First-principles data

- HCOOH* → HCOO* + H* step on Mo(110) with a PhCH3 precoverage of 1.1 nm⁻², 1.75 nm² cell: rev-vdW-DF2 dTS(O-H), breaking bond 1.26 Å, magnitude of the imaginary vibrational wavenumber at the saddle point, slab kept rigid 1318 cm⁻¹, q_ads(TS), net Bader charge -1.20 e, ZPE difference between transition state and initial state -0.18 eV